{"compound": "baddeleyite-type HfO2", "system": "Ta interstitial (Ta_i), charge -2, spin 1/2, about C1 symmetry, nucleus: Hf with 7 O at 2.11 to 2.27 Å, 3.23 Å from the atom with the most spin", "method": "DD-PBE0 on HSE06 geometries", "remark": "hardly checked against measurements for such a metal; this charge is never the stable one; the orbital term is left out, and may be large; the isotropic part lacks core polarization", "¹⁷⁷Hf Fermi contact hyperfine interaction [MHz]": 1.74, "axial hyperfine constant b of hafnium-177 with A∥ = a + 2b [MHz]": 4.11}